At the MACE-MPA-0 (machine-learned potential) level, Sc2Ir3In2 (R3m, no. 160) shows a V/N of 19 Å3/atom.
According to DFT (PBEsol), La5Sc3Sb8 (R-3m) has a V/N of 30 Å3/atom.